First-principles data

Within harmonic transition-state theory on RPBE//rev-vdW-DF2, CCCHCCHCC* → CCHCCHCC* + C* on Ru(101̄5) (remark: the barrier may be too low, as DFT didn't follow the whole path) is found to have a base-10 logarithm of the forward reaction rate constant in s⁻¹ at 200 °C of -1.8, a base-10 logarithm of the forward reaction rate constant in s⁻¹ at 300 °C of 0.8, a base-10 logarithm of the forward reaction rate constant in s⁻¹ at 400 °C of 2.5 and a log10 of the reverse rate constant in s⁻¹ at 300 °C, per site at unit coverages of 0.4.
the reaction Mo(N(CH3)2)4* + H* → Mo(N(CH3)2)3* + HN(CH3)2* on Mo(110) was studied in harmonic transition-state theory on optB88-vdW//rev-vdW-DF2 (remark: the same calculation in rev-vdW-DF2 missed its lab check on barriers), where its lg(kf/s⁻¹) at 200 °C, site-normalised, unit coverages equals -2.0, its lg(kf/s⁻¹) at 300 °C, site-normalised, unit coverages equals 0.7, its lg(kf/s⁻¹) at 400 °C, site-normalised, unit coverages equals 2.5 and its log10 of the reverse rate constant in s⁻¹ at 300 °C, per site at unit coverages equals -7.0.